Compound & Space group & System & Functional & Remark & ω$_{max}$(Γ) [cm^-1] \\
\hline
cubic RhNiAl$_{2}$ & Fm$\bar{3}$m & - & LDA & without LO-TO splitting & 342 \\
Ti2SSeTe2 & #156 & under biaxial strain of -3.6% in the (0001) plane, other dimensions fixed & r2SCAN+rVV10 & without LO-TO splitting & 378 \\
triclinic manganese orthovanadate & P$\bar{1}$ & - & CHGNet 0.3.0 (machine-learned potential) & without LO-TO splitting & 749 \\
orthorhombic lanthanum fluorosulfide & Pnma & - & r2SCAN & without LO-TO splitting & 328 \\
cubic ScNi$_{4}$Au & F$\bar{4}$3m & under uniaxial strain of +1.2% in the [111] direction & PBEsol & without LO-TO splitting & 367 \\
Ag2ZnSnTe4 & I-4 & +0.75% biaxial strain in the (001) plane & PBEsol & without LO-TO splitting & 176 \\
monoclinic K$_{2}$TlInO$_{4}$ & P2/m & - & MACE-MPA-0+D3(BJ) (machine-learned potential) & without LO-TO splitting & 449 \\
rhombohedral Ta$_{2}$Co$_{3}$Cu & R$\bar{3}$m & strained +2.25% in shear between [0001] and [1$\bar{1}$00] & HSE06 & without LO-TO splitting & 420 \\
BTeF & P3m1 & - & rev-vdW-DF2 & without LO-TO splitting & 1131 \\
orthorhombic KNa$_{2}$AuO$_{2}$ & Pnnm & - & r2SCAN & without LO-TO splitting & 612 \\
Lu2S & P4/nmm & - & MACE-MPA-0 (machine-learned potential) & without LO-TO splitting & 270 \\
tetragonal SrNi$_{2}$Si$_{2}$N & I4/mmm & under uniaxial strain of +3% in the [100] direction & r2SCAN & without LO-TO splitting & 946 \\
InAlSb2 & R3m & - & SevenNet-l3i5 (machine-learned potential) & without LO-TO splitting & 262 \\
tetragonal Cu$_{2}$IrAg & P4/mmm & - & r2SCAN & without LO-TO splitting & 240 \\
monoclinic KBiO$_{2}$ & C2/c & +3% (010) biaxial strain, out-of-plane dimension fixed & r2SCAN & without LO-TO splitting & 535 \\
rhombohedral BiAsSe$_{3}$ & R3m & at a pressure of 2 GPa & r2SCAN+D3(BJ) & without LO-TO splitting & 226 \\
PdAuNiSn2 & P3m1 & +1% biaxial strain in the (10-10) plane & PBEsol & without LO-TO splitting & 213 \\
orthorhombic Au$_{2}$AgBi$_{3}$In$_{2}$ & C222 & - & SevenNet-l3i5 (machine-learned potential) & doubtful: it relaxed to a cell whose proportions differ from the given one's by over 8%; without LO-TO splitting & 114 \\
cubic ZrPtCoAl & F$\bar{4}$3m & - & HISS & not the ground state; without LO-TO splitting & 271 \\
rhombohedral GePTe$_{3}$ & R$\bar{3}$ & +3% (0001) biaxial strain & LDA & without LO-TO splitting & 293 \\
Au4Ni3 & I4/mmm & - & EAM (force field) & without LO-TO splitting & 230 \\
orthorhombic NbMo$_{5}$PtAg & Pmm2 & - & PET-MAD-S 1.6 (machine-learned potential) & without LO-TO splitting & 260 \\
tetragonal Hf$_{2}$Sn & I4/mmm & - & PBEsol & without LO-TO splitting & 153 \\
cubic Au$_{3}$Cu & Pm$\bar{3}$m & strained +1.2% in shear between [110] and [001] & HSE06 & without LO-TO splitting & 156 \\